DFT results

Crystal & Space group & Method & Total magnetic moment per atom [Bohr magnetons per atom] \\
\hline
orthorhombic CdO$_{60}$Ti$_{24}$Zn$_{11}$ & Imm2 & r2SCAN meta-GGA & 0.00 \\